Calculated properties

- MgZn7Se8 (F-43m), Ru on Mg's site, an ordered alloy: DD-RSH-CAM nearest-neighbour distance dNN of Ru (neighbour: Se), charge -1 2.52 Å, ruthenium displacement from the lattice site in the -1 charge state 0.01 Å